DFT results

crystal	symmetry	method	remark	mixing enthalpy with respect to P21/m YMoN3 and P21/m LaMoN3 [meV per atom]
monoclinic Mo2YLaN6	Pm, no. 6	PET-OMAD-S (machine-learned potential)	doubtful: the cell and its end members may not have kept one structure	6.749